Calculated properties

With rev-vdW-DF2, we obtain for an atomically thin sheet of PbO in Pmn2$_{1}$ (4 ML) an average distance from each atom to its closest neighbor of 2.248 Å, a geometric thickness (center to center of the outermost atoms) of 21.07 Å and a mean interlayer distance of 6.096 Å.
Calculations on SnZnSe$_{2}$ in R3m with DFT (LDA) (remark: doubtful: it includes the strain energy of another functional's geometry) yield a formation energy from the elements of -0.4 eV/atom.
With DFT-PBEsol, we obtain for an atomically thin sheet of W$_{3}$Se$_{4}$S$_{2}$ an ionization potential of 5.3 eV.
With DFT-PBEsol, we obtain for Zn$_{3}$SO$_{2}$ in Cmc2$_{1}$ a theoretical E$_{g}$ (direct) of 1.287 eV.
With DFT-PBE, we obtain for PtCoO2 in R-3m a mean density of states in a window of roughly ±0.4 eV centred on E$_{F}$ of 0.208 states/eV per atom.
Calculations on Ni substituting for B in K3B2Ta3O12 in P-62m (1 in 4) with DFT-PBEsol yield a theoretical maximum gap around the Fermi energy of 1.070 eV and a theoretical occupied-unoccupied gap of 0.000 eV. Measurements on undoped K3B2Ta3O12 (P-62m) find a band gap of 4.0 eV (powder, polymerisable complex gel synthesis).
Calculations on a neutral nickel vacancy (13-fold site) in PtNiSi in P3m1 (24-atom cell, chemical potentials of the pure elements) with r²SCAN+rVV10 (remark: doubtful: it includes the strain energy of another functional's geometry) yield an energy of formation of 1.0 eV.
Calculations on a neutral arsenic vacancy (next to 1 Al and 3 Ga) in Ga$_{2}$Al$_{2}$PAs$_{3}$ in P3m1 (32-atom simulation cell) with DFT-PBE (remark: doubtful: the moment doesn't fit the electron count, so bands are partly filled on this k-mesh) yield a total spin moment per cell of 0.558 μB and a maximum local spin moment of 0.052 μB.
Calculations on a hafnium-on-scandium substitution (6-fold site) in Sc$_{2}$ZnO$_{4}$ in R3m (substitution level 1/8) with DFT-PBEsol yield a unit-cell parameter a of 3.363 Å, a lattice parameter c of 25.94 Å, an average distance from the impurity site to the 6 nearest atoms of 2.143 Å and a relative change in mean atomic volume of 0.051 %.
With DFT-PBEsol, we obtain for the (010) surface of SrSO3 in P21/m (15.7 Å film) an ionization potential of 5.9 eV.
With DFT (r2SCAN), we obtain for a neutral zirconium vacancy (site 1 of 3) in ordered Hf$_{0.25}$Zr$_{0.75}$S$_{2}$ in P1 (24-atom simulation cell) (remark: doubtful) a total spin moment per cell of 1.938 μB.
With PBE+D3(BJ), we obtain for In$_{2}$GaAlO$_{6}$ in R3 (remark: doubtful: it includes the strain energy of another functional's geometry) a ΔE$_{mix}$ vs. R3 Ga$_{3}$AlO$_{6}$ and R3 In$_{3}$AlO$_{6}$ of 6.331 meV atom⁻¹.
Calculations on the (001) surface of AuGa in Pnma (9.7 Å film) with PBE+D4 yield a vacuum work function of 4.3 eV.
Calculations on Al substituting for Ge in IrPdGe in P4/nmm (1 in 8) with DFT (r2SCAN) yield a mean density of states in a window of roughly ±0.4 eV centred on E$_{F}$ of 0.624 states/eV per atom.
With PET-OMat-S (machine-learned potential), we obtain for Hf3VSe8 in C2/m (remark: doubtful: it includes the strain energy of another functional's geometry) a formation energy from the elements of -1.1 eV/atom.
With DFT-PBE, we obtain for a neutral hydrogen interstitial defect in MgZnAl$_{4}$O$_{8}$ in F-43m (28-atom simulation cell) a total spin moment per cell of 1 μB and a maximum local spin moment of 0.506 μB.
With DFT-PBEsol, we obtain for a neutral hydrogen interstitial defect in LiC in Immm (32-atom supercell at -1.2% (001) epitaxial strain) a total spin moment per cell of 0.994 μB and a maximum local spin moment of 0.199 μB.
With MACE-MPA-0 (machine-learned potential), we obtain for CuZnO$_{2}$ in P3m1 a G$_{H}$ of 23.15 GPa, an E$_{VRH}$ of 65.43 GPa, an elastic tensor component C$_{11}$ of 164.2 GPa, an elastic tensor component C$_{12}$ of 123.4 GPa, an elastic tensor component C$_{13}$ of 96.87 GPa and an elastic tensor component C$_{33}$ of 173.0 GPa.
With DFT (LDA), we obtain for Co$_{3}$Pt$_{5}$GeSi$_{7}$ in Pm a mean density of states in a window of roughly ±0.4 eV centred on E$_{F}$ of 0.262 states/eV per atom.
Calculations on Co2CuAl in C2/c with EAM (force field) yield a volume per atom of 13 Å³/atom.
With DFT-PBE, we obtain for an iron-on-germanium substitution in Mg$_{2}$GeSiO$_{6}$ in R3 (substitution level 1/4) a total spin moment per cell of 1.999 μB and a maximum local spin moment of 1.745 μB.
With r²SCAN+SOC, we obtain for PdPtSbI in P3m1 a mean density of states in a window of roughly ±0.2 eV centred on E$_{F}$ of 0.393 states/eV per atom and an average electron speed at the Fermi level of 5.186 10⁵ m/s.
Calculations on zinc-blende GaSb in F-43m with PET-OMat-S (machine-learned potential) yield a volume per atom of 30 Å³/atom.
With DFT-PBEsol, we obtain for a monoclinic HfO$_{2}$(001) slab (5.2-Å-thick slab) an ionization potential of 7.2 eV.
Calculations on a neutral silicon vacancy (site 6 of 7) in W$_{3}$MoGeSi$_{7}$ in Pm (24-atom cell, chemical potentials of the pure elements) with DFT (r2SCAN) yield an energy of formation of 2.9 eV.
With DFT-PBE, we obtain for a bcc Fe(001) slab in Im-3m (9.8-Å-thick slab) a vacuum work function of 3.6 eV. As measured, it has a work function of 4.68 eV (bcc, single crystal, (001) face).
Calculations on ZrVC$_{2}$ in P4/mmm (+1.5% biaxial strain in the (001) plane) with DFT-PBEsol yield a unit-cell parameter a of 3.191 Å and a lattice parameter c of 4.352 Å.
Calculations on a rock-salt InN(110) slab in Fm-3m (8.2-Å-thick slab) with revPBE yield a mean density of states in a window of roughly ±0.2 eV centred on E$_{F}$ of 0.233 states/eV per atom.
With DFT-PBE, we obtain for a neutral native sulfur interstitial in Hf$_{2}$S in P6$_{3}$/mmc (24-atom simulation cell) a max. displacement of host atoms of 0.154 Å.
With DFT (r2SCAN), we obtain for a zinc-on-indium substitution in ScInSi$_{2}$O$_{7}$ in C2 (substitution level 1/4) a total spin moment per cell of 1 μB and a maximum local spin moment of 0.140 μB.
Calculations on Fe substituting for Mn in wolframite-type MnMoO4 in P2/c (1 in 4) with DFT-PBEsol (remark: not the ground state) yield an energy of substitution of 1.1 eV.
With PET-MAD-S 1.6 (machine-learned potential), we obtain for a neutral aluminum vacancy (site 4 of 5) in CuAl$_{7}$ in P2/m (32-atom supercell, Al-rich conditions) an energy of formation of 0.7 eV.